First-principles data

According to r²SCAN, Cd substituting for Mg in Mg3Co4Si4 (space group I-43m) (1 in 12) has an energy of substitution of 0.87 eV.
According to BLYP+D3(BJ), an arsenic atom occupying a tellurium lattice site (As_Te) (next to 3 Cd and 1 Hg) in Hg3CdMgTe5 (space group Cm, monoclinic) (1-in-15 replacement) has an energy of substitution of 1.01 eV.
According to HSE06, In substituting for Sn (site 1 of 3) in Sn5Te6 (space group C2/m) (1 in 15) (remark: doubtful: it includes the strain energy of another functional's geometry) has an energy of substitution of -0.39 eV.
At the PBEsol level, an arsenic atom occupying a silver lattice site (As_Ag) in silver aluminium sulfide (space group P3m1, trigonal) (1-in-9 replacement) shows an energy of substitution of 1.45 eV.
According to HSE06, a sulfur atom occupying an arsenic lattice site (S_As) in In2Cs2As2O (space group C2/m, monoclinic) (1-in-8 replacement) (remark: doubtful: it includes the strain energy of another functional's geometry) has an energy of substitution of -0.07 eV.
According to PET-OMat-S (machine-learned potential), a strontium atom occupying a lutetium lattice site (Sr_Lu) in M'-type lutetium tantalate (1-in-4 replacement) has an energy of substitution of 4.10 eV.
According to vdW-DF, Pb substituting for Ge in Cs2GeSb2 (space group C2/c) (1 in 6) (remark: doubtful: it includes the strain energy of another functional's geometry) has an energy of substitution of 0.30 eV.
According to MS0, a palladium atom occupying a silicon lattice site (Pd_Si) in orthorhombic platinum silicide (1-in-16 replacement) (remark: doubtful: it includes the strain energy of another functional's geometry) has an energy of substitution of -0.09 eV.
According to PBEsol, a phosphorus atom occupying a selenium lattice site (P_Se) (site 1 of 2) in ZnY4Se3 (space group I4/mmm, tetragonal) (1-in-12 replacement) has an energy of substitution of 0.51 eV.
According to LDA, Bi substituting for Sb (site 4 of 6) in In5GaSb6 (space group Cm) (1 in 18) (remark: doubtful: it includes the strain energy of another functional's geometry) has an energy of substitution of 0.33 eV.
According to LDA, a ruthenium atom occupying a cobalt lattice site (Ru_Co) in AlCo2Ta (space group Fm-3m, cubic) (1-in-16 replacement) (remark: doubtful: it includes the strain energy of another functional's geometry) has an energy of substitution of -0.11 eV.
According to r²SCAN, P substituting for N (next to 2 Ga and 2 In) in InGa4N5 (space group Imm2) (1 in 15) has an energy of substitution of 1.88 eV.